First-principles data

Task: estimate the HSE06 defect energies in mass-action equilibrium result for Li-doped Cu<sub>2</sub>O (10^15 cm⁻³) grown at 1100 °C with an anion share of 1 (remark: a lower limit).
Answer: solid solubility as log10(atoms/cm³) 21.50

Q: What does r2SCAN give for PON in Cc?
A: The cell volume per atom is 13 Å3/atom.